With PBEsol (partly with r2SCAN force constants) + T-matrix and Boltzmann transport, we obtain for a fluorine atom occupying a carbon lattice site in 4H-carborundum (4H structure, off-center F_C(h) with charge +1 at 1 × 10²⁰ cm⁻³, phonon scattering by carriers excluded, direction-averaged) (remark: the same calculation in r2SCAN missed its lab check on dopants that give free carriers; the defect's scattering is probably a little low; from a small supercell, whose images affect the defect strongly; rough, as an atom is too loosely held to be harmonic) a phononic thermal conductivity k_ph at 200 K of 202 W/(m K), a phononic thermal conductivity k_ph at 400 K of 106 W/(m K) and a phononic thermal conductivity k_ph at 600 K of 75.9 W/(m K).
Calculations on a substitutional sulfur dopant in elemental silicon (defect charge +1, spin moment 1 μ_B, 1×10²⁰ defects per cm³, phonon-electron scattering not included) with r2SCAN + T-matrix and Boltzmann transport (remark: this method missed its lab check on dopants that give free carriers; leaves out scattering by the defect's spin or reorientation) yield a phononic thermal conductivity k_ph at 200 K of 83.0 W/(m K), a phononic thermal conductivity k_ph at 400 K of 49.3 W/(m K) and a phononic thermal conductivity k_ph at 600 K of 36.0 W/(m K).
Calculations on an iron atom occupying a silicon lattice site in beta-trisilicon tetranitride (q = -2, S = 4/2, n_def = 1×10²⁰ cm⁻³, without phonon–carrier scattering, orientational average) with PBEsol (partly with r2SCAN force constants) + T-matrix and Boltzmann transport (remark: the same calculation in r2SCAN missed its lab check on dopants that give free carriers; the defect's scattering is probably a little low; leaves out scattering by the defect's spin or reorientation; may not be converged in the phonon mesh; this method makes the pure crystal's conductivity far too high; sensitive to a small gap between the defect's levels) yield a phononic thermal conductivity k_ph at 200 K of 79.4 W/(m K), a phononic thermal conductivity k_ph at 400 K of 47.4 W/(m K) and a phononic thermal conductivity k_ph at 600 K of 35.2 W/(m K).
Calculations on a phosphorus atom occupying an oxygen lattice site in alpha-aluminum(III) oxide (R-3c) (defect charge -1, conc. 1E20 cm-3, w/o free-carrier scattering, directional avg.) with PBEsol (partly with r2SCAN force constants) + T-matrix and Boltzmann transport (remark: the same calculation in r2SCAN missed its lab check on dopants that give free carriers; the defect's scattering is probably a little low) yield a phononic thermal conductivity k_ph at 200 K of 44.3 W/(m K), a phononic thermal conductivity k_ph at 400 K of 20.2 W/(m K) and a phononic thermal conductivity k_ph at 600 K of 13.8 W/(m K).